DFT results

At the HSE06 level, Hf2Pd2AlBi in I-42d, tetragonal shows a theoretical least direct gap of 0.55 eV, a theoretical band gap with spin-orbit coupling of 0.55 eV and a theoretical least direct gap with spin-orbit coupling of 0.55 eV.

At the HSE06 level, K3TeF7 in Cm, monoclinic shows a theoretical least direct gap of 5.90 eV, a theoretical band gap with spin-orbit coupling of 5.55 eV and a theoretical least direct gap with spin-orbit coupling of 5.70 eV.

At the HSE06 level, calcium metavanadate (CaV2O6) in C2/m, monoclinic shows a theoretical least direct gap of 4.53 eV and a theoretical band gap with spin-orbit coupling of 4.51 eV.

At the r2SCAN level, Sm6WO12 in R-3, rhombohedral (remark: 4f levels left out) shows a theoretical least direct gap of 3.41 eV, a theoretical band gap with spin-orbit coupling of 3.24 eV and a theoretical least direct gap with spin-orbit coupling of 3.29 eV.

At the HSE06 level, Cs3ZrOF5 in I4mm, tetragonal shows a theoretical least direct gap of 6.01 eV and a theoretical band gap with spin-orbit coupling of 6.00 eV.

At the r2SCAN+rVV10 level, Ag2InSbS4 in Pmn2_1, orthorhombic shows a theoretical least direct gap of 1.58 eV and a theoretical band gap with spin-orbit coupling of 1.35 eV.

According to HSE06, C20H20Cu5N6O14 in P-1, triclinic has a theoretical least direct gap of 3.87 eV.

At the HSE06 level, YbIrF6 in Fm-3m, cubic shows a theoretical least direct gap of 2.67 eV.